First-principles data

- the aqueous oxidation of the Ge-Ge bond of GeH(OH)2-GeH3 (a cluster model of germanium) by H2O2, 3 further explicit waters, etchant at 1 mol/L, multistep oxidation: B3LYP-D4/C-PCM (remark: this method missed its lab check; a lower path may exist; ωB97M-V's barriers for Ge and SiGe are far above those from measured etch rates) G(top) − G(bottom) at 25 °C for the two points that set the ωB97M-V barrier 124.9 kJ mol⁻¹
- the aqueous cleavage of the Si-O bond of SiF3-OSiH3 (a cluster model of SiO2) by water (helped by H2SO4), 3 further explicit waters, etchant at 1 mol/L, its parts already together, associative path: B3LYP-D4/C-PCM (remark: this method missed its lab check) G(top) − G(bottom) at 25 °C for the two points that set the ωB97M-V barrier 42.7 kJ mol⁻¹